B2GP-PLYP-D3(BJ)//ωB97X-D3(BJ) run on gas-phase dissociative electron attachment e⁻ + Ga(NMe2)3 → Ga(NMe2)2⁻ + NMe2 (remark: not checked against measurements) finished: thermochemical threshold energy at 0 K = 1.64 eV
ωB97M-V//ωB97X-D3(BJ) run on electron-impact cracking of C₂H₅F gas to CH₃CHF⁺ + H + 2e⁻, parent molecule: fluoroethane finished: thermochemical threshold energy at 0 K = 11.94 eV
ωB97M-V//ωB97X-D3(BJ) run on gas-phase ion-pair formation e⁻ + La(OMe)2 → La(OMe)⁺ + OCH3⁻ + e⁻ (remark: not checked against measurements) finished: thermochemical threshold energy at 0 K = 8.35 eV
CCSD(T)//ωB97X-D3(BJ) run on the gas-phase dissociative electron attachment e⁻ + MgMe(OH) → Mg(OH)⁻ + CH3 (remark: not checked against measurements) finished: thermochemical threshold energy at 0 K = 1.58 eV
PBE0-D3(BJ)//ωB97X-D3(BJ) run on the gas-phase dissociative electron attachment e⁻ + Ga(MeCp)Me → Ga(MeCp) + CH3⁻ (remark: not checked against measurements) finished: thermochemical threshold energy at 0 K = 0.42 eV
r2SCAN-D4//ωB97X-D3(BJ) run on gas-phase ion-pair formation e⁻ + SnH2(thf) → SnH2⁻ + THF⁺ + e⁻, thf: tetrahydrofuran (remark: not checked against measurements) finished: thermochemical threshold energy at 0 K = 8.33 eV
CCSD(T)//ωB97X-D3(BJ) run on gas-phase DEA reaction SOF + e⁻ → SF⁻ + O (remark: not checked against measurements) finished: thermochemical threshold energy at 0 K = 3.06 eV
PBE0-D3(BJ)//ωB97X-D3(BJ) run on gas-phase dissociative electron attachment e⁻ + SnMe(NMe2)2 → Sn(NMe2)2⁻ + CH3 (remark: not checked against measurements) finished: thermochemical threshold energy at 0 K = 0.49 eV
ωB97M-V//ωB97X-D3(BJ) run on reaction ZnCl(NH₂)(g) + e⁻ → Zn(NH₂)(g) + Cl⁻(g) (remark: not checked against measurements) finished: thermochemical threshold energy at 0 K = 1.04 eV
B2GP-PLYP-D3(BJ)//ωB97X-D3(BJ) run on polar dissociation of an isolated CBr₃ molecule to CBr₂⁺ and Br⁻ by electron impact (remark: not checked against measurements) finished: thermochemical threshold energy at 0 K = 7.78 eV
PBE0-D3(BJ)//ωB97X-D3(BJ) run on polar dissociation of an isolated InH₃(OH₂) molecule to InH₂(OH₂)⁺ and H⁻ by electron impact (remark: not checked against measurements) finished: thermochemical threshold energy at 0 K = 8.20 eV
B2GP-PLYP-D3(BJ)//ωB97X-D3(BJ) run on the gas-phase ion-pair formation e⁻ + GeH2I → GeH2⁺ (as loosely held pieces) + I⁻ + e⁻ (remark: not checked against measurements) finished: thermochemical threshold energy at 0 K = 7.72 eV
PBE0-D3(BJ)//ωB97X-D3(BJ) run on gas-phase dissociative electron attachment e⁻ + SnMe2Br → SnMeBr⁻ + CH3 (remark: not checked against measurements) finished: thermochemical threshold energy at 0 K = 0.11 eV
r2SCAN-D4//ωB97X-D3(BJ) run on the gas-phase dissociative ionization e⁻ + AlCl(OSiH3) → AlCl⁺ + SiH3O + 2 e⁻ (remark: not checked against measurements) finished: thermochemical threshold energy at 0 K = 12.80 eV
PBE0-D3(BJ)//ωB97X-D3(BJ) run on gas-phase dissociative ionization e⁻ + AsMe2(iPr) → AsMe2 + iPr⁺ + 2 e⁻ (remark: not checked against measurements) finished: thermochemical threshold energy at 0 K = 9.80 eV
B2GP-PLYP-D3(BJ)//ωB97X-D3(BJ) run on the gas-phase dissociative electron attachment e⁻ + AgCl(N2) → Ag(N2) + Cl⁻ (remark: not checked against measurements; a ligand is only loosely held, with no true bond) finished: thermochemical threshold energy at 0 K = 0.13 eV
CCSD(T)//ωB97X-D3(BJ) run on gas-phase dissociative ionization e⁻ + BMe2(OEt) → BMe(OEt)⁺ + CH3 + 2 e⁻ (remark: not checked against measurements) finished: thermochemical threshold energy at 0 K = 9.93 eV
r2SCAN-D4//ωB97X-D3(BJ) run on gas-phase dissociative ionization e⁻ + Hacnac → acnac + H⁺ + 2 e⁻, parent molecule: 4-methylamino-3-penten-2-one, acnac: the neutral radical of the 4-methylamino-3-penten-2-onato ligand finished: thermochemical threshold energy at 0 K = 17.56 eV
PBE0-D3(BJ)//ωB97X-D3(BJ) run on electron-impact cracking of SnCl₂ gas to SnCl⁺ + Cl + 2e⁻ (remark: not checked against measurements) finished: thermochemical threshold energy at 0 K = 11.11 eV
r2SCAN-D4//ωB97X-D3(BJ) run on gas-phase dissociative ionization e⁻ + Ta(NtBu)(OH) → Ta(NtBu) + OH⁺ + 2 e⁻ (remark: not checked against measurements) finished: thermochemical threshold energy at 0 K = 18.26 eV
r2SCAN-D4//ωB97X-D3(BJ) run on gas-phase DEA reaction CFBr₂I + e⁻ → CBr₂I⁻ + F (remark: not checked against measurements) finished: thermochemical threshold energy at 0 K = 1.93 eV
CCSD(T)//ωB97X-D3(BJ) run on gas-phase dissociative ionization e⁻ + TaMe4 → TaMe3⁺ + CH3 + 2 e⁻ (remark: not checked against measurements; a structure keeps a stray imaginary mode) finished: thermochemical threshold energy at 0 K = 9.27 eV
ωB97M-V//ωB97X-D3(BJ) run on the gas-phase dissociative ionization e⁻ + InMe(OSiMe3) → In(OSiMe3) + CH3⁺ + 2 e⁻ (remark: not checked against measurements) finished: thermochemical threshold energy at 0 K = 10.30 eV
r2SCAN-D4//ωB97X-D3(BJ) run on the gas-phase dissociative ionization e⁻ + TeCl(NEtMe) → TeCl⁺ + NEtMe + 2 e⁻ (remark: not checked against measurements) finished: thermochemical threshold energy at 0 K = 10.56 eV
ωB97M-V//ωB97X-D3(BJ) run on electron-induced cleavage of a free BF₃(NH₃) molecule into neutral BF₃, the NH₃⁺ fragment ion and 2 outgoing electrons (remark: not checked against measurements) finished: thermochemical threshold energy at 0 K = 10.95 eV
ωB97M-V//ωB97X-D3(BJ) run on gas-phase dissociative electron attachment e⁻ + Mo(iPrCp)2H → Mo(iPrCp)H⁻ + iPrCp (remark: not checked against measurements; a ground state's spin is unsure) finished: thermochemical threshold energy at 0 K = 4.19 eV
CCSD(T)//ωB97X-D3(BJ) run on electron-induced dipolar dissociation of gaseous SiCl(SH) into SiCl⁺ and SH⁻ (remark: not checked against measurements) finished: thermochemical threshold energy at 0 K = 8.67 eV
PBE0-D3(BJ)//ωB97X-D3(BJ) run on gas-phase dissociative ionization e⁻ + GaMe2Et → GaMeEt⁺ + CH3 + 2 e⁻ (remark: not checked against measurements) finished: thermochemical threshold energy at 0 K = 8.94 eV
CCSD(T)//ωB97X-D3(BJ) run on gas-phase dissociative ionization e⁻ + SiF3(NHMe) → SiF3 + NHMe⁺ (rearranged) + 2 e⁻ (remark: not checked against measurements) finished: thermochemical threshold energy at 0 K = 10.81 eV
CCSD(T)//ωB97X-D3(BJ) run on the gas-phase dissociative ionization e⁻ + WO2(OH)2 → WO2(OH)⁺ + OH + 2 e⁻ (remark: not checked against measurements) finished: thermochemical threshold energy at 0 K = 14.15 eV
r2SCAN-D4//ωB97X-D3(BJ) run on the gas-phase dissociative ionization e⁻ + PhCHO → C7H5O (SMILES O=[C]c1ccccc1) + H⁺ + 2 e⁻, parent molecule: benzaldehyde finished: thermochemical threshold energy at 0 K = 17.30 eV
CCSD(T)//ωB97X-D3(BJ) run on gas-phase ion-pair formation e⁻ + AsH2(OtBu) → AsH2⁻ + OtBu⁺ (rearranged) + e⁻ (remark: not checked against measurements) finished: thermochemical threshold energy at 0 K = 7.57 eV